Computed values

With r2SCAN, we obtain for Mn2Fe5Al (01-15) [R-3m, No. 166] a surface energy of 2.09 J/m2.
Calculations on brownmillerite-type Sr2MnGaO5 (1 0 1) with r2SCAN (remark: may be polar) yield a surface energy of 1.33 J/m2.
Calculations on BeSnP2 (1 1 1) [I-42d, No. 122] with r²SCAN+rVV10 (remark: may be polar) yield a surface energy of 1.27 J/m2.
Calculations on Fe9Co7 (2 1 0) [Pm-3m, No. 221] with r2SCAN yield a surface energy of 2.94 J/m2.
With r²SCAN+rVV10, we obtain for the (221) surface of Hf3Si2 [P4/mbm] a surface energy of 2.49 J/m2.
Calculations on the (210) surface of NbMo3 [Fm-3m] with r²SCAN+rVV10 yield a surface energy of 3.60 J/m2.
Calculations on ordered Ag2Te0.5Se2.5 (2 3 1) [I4/m, No. 87] with r²SCAN+rVV10 yield a surface energy of 0.58 J/m2.
Calculations on barium dititanate (0 0 1) [C2, No. 5] with r2SCAN yield a surface energy of 0.81 J/m2.